DFT results

Task: estimate the GGA-PBEsol result for ordered Ga<sub>2</sub>SnTe<sub>0.5</sub>S<sub>0.5</sub> in I-4, No. 82.
Answer: volume 27.1 A^3/atom

Task: estimate the HISS+SOC result for ordered PbGeS<sub>1.5</sub>Se<sub>0.5</sub> in R-3m, No. 166.
Answer: theoretical E<sub>g</sub> (direct) 0.342 eV